formula  space group  case  theory  calculated band-gap energy [eV]  observed
(001)-oriented As$_4$Fe surface  C2/m  18.6 Å slab  rev-vdW-DF2  0.00  -
SrNi2Si  Pmmn  -  DFT-LDA  0.00  -
(110)-oriented MgRu$_2$V surface  P4/mmm  6.3 Å slab  HISS  0.00  -
AsNbP$_2$Ta$_2$  -  film, in (010) orientation,, ~15 Å thick ({10-10} of the parent hexagonal lattice), outermost Ta replaced by Mo  hybrid DFT (HSE06)  0.00  -
AlP3  R-3m  (11-20) surface, 10.6 Å film  HSE12  0.66  -
HfPtPdCu  I-4m2  (100) surface, 4.0 Å film  hybrid DFT (HSE06)  0.00  -
(110)-oriented La$_3$NPSb surface  P2$_1$/m  11.5 Å slab  r²SCAN+SOC  0.60  -
(11$\bar{2}$0)-oriented Pb$_4$SeSnTe$_4$ surface  R$\bar{3}$m  6.7 Å slab  DFT (PBEsol)  0.00  -
(001)-oriented C$_2$CrSc$_2$ surface  C2/m  22.0 Å slab  DFT-LDA  0.00  -
CaP$_2$Sn$_2$  R$\bar{3}$m  -  HSE03  0.00  -
(110)-oriented Ga$_3$PdSc$_4$ surface  P4/mmm  11.7 Å slab  DFT (r2SCAN)  0.00  -
(100)-oriented InPd surface  C2/m  17.7 Å slab  hybrid DFT (HSE06)  0.00  bulk InPd (B2, Pm-3m): band gap = 0 eV (a metal, no gap)